First-principles data

| compound | space group | theory | calculated band gap [eV] |
|---|---|---|---|
| Mg2AlCr2F15 | P1 | r2SCAN+U | 0.4 |
| In2HfO5 | P21/c | r²SCAN | 2.4 |
| Ba3RuP3 | P-1 | r²SCAN | 0.0 |
| MgBe2H6 | P21/c | HSE06 | 5.1 |